Simulation summary

Crystal, System, Functional, Remark, Stable charge with the Fermi level at the VBM of orthorhombic Hf0.5Zr0.5O2 [e], Stable charge with the Fermi level at the CBM of orthorhombic Hf0.5Zr0.5O2 [e]
an O vacancy with 2 N in place of 2 O beside it near the interface of orthorhombic Hf0.5Zr0.5O2(100) on amorphous SiO2, 0.3 Å into the orthorhombic Hf0.5Zr0.5O2 from interface 1, HSE06, one site in one model; shallow levels aren't counted; the defect moves or rebonds away from this site; includes a wider rearrangement of the stack; a more oxidized form may be more stable, 6, -2